Calculated properties

formula & system & theory & length of the shortest adsorbate-to-surface O-Mo bond [Å] \\
\hline
tBuOH adsorbed on bare Mo(110) & coverage 0.89 per nm², intact & vdW-DF2 & 2.51 \\